Compound, Symmetry, System, Theory, Remark, Result
HfSc3Ir2, "Fmm2, #42", in the HfSc3Co2 lattice, DFT (r2SCAN), -, ⟨dNN⟩ 2.677 Å; average Ir-site bond length (10 nearest neighbors) 2.727 Å
Zn3SSeTe, "Imm2, #44", -, DFT (r2SCAN), -, crystallographic density Dx 5.129 g/cm3; ⟨dNN⟩ 2.446 Å; cell parameter a 4.062 Å; unit cell dimension b 4.063 Å; c-axis lattice parameter 17.06 Å; average Zn-site bond length (4 nearest neighbors) 2.482 Å
CuPO2, "I-42d, #122", in the CuBO2 lattice, MACE-MPA-0 (machine-learned potential), without LO-TO splitting, top zone-centre optical mode 717 1/cm
LaRuNiP2, "I-4m2, #119", -, DFT (PBEsol), -, crystallographic density Dx 7.264 g/cm3; ⟨dNN⟩ 2.452 Å; cell parameter a 3.782 Å; c-axis lattice parameter 11.53 Å; average Ru-site bond length (4 nearest neighbors) 2.287 Å
MgSi4, I4/m, -, DFT (PBEsol), -, volume 15.5 Å^3/atom
TiPdAl, P63/mmc, -, EAM (force field), -, volume 17.0 Å^3/atom
CaCuAl, P-62m, -, hybrid DFT (HSE06), -, DOS near EF (about ±0.2 eV) 0.412 states/eV per atom
NaBeN, P63/mmc, -, DFT (PBEsol), -, bulk modulus B 102 GPa
MgZn2S3, "R3m, #160", -, DFT (PBEsol), -, lowest optical phonon frequency at Γ (imaginary shown as negative) 59.71 1/cm; average lattice thermal conductivity at 300 K 15.65 W m-1 K-1; lattice thermal conductivity κ⊥ (normal to c) at 300 K 17.20 W m-1 K-1; lattice thermal conductivity in the c direction at 300 K 12.56 W m-1 K-1; directionally averaged lattice thermal conductivity at 300 K without isotope scattering 16.33 W m-1 K-1
C6H4ClNO2, "P1, #1", pressure: 3 GPa, rVV10, -, "calculated direct gap Eg,dir 3.121 eV"
MgScPdSn, "F-43m, #216", -, SOGGA11, doubtful, ⟨vF⟩ 5.621 10⁵ m/s
Ta6CN2, "P312, #149", -, PET-OMAD-S (machine-learned potential), without LO-TO splitting, top zone-centre optical mode 693 1/cm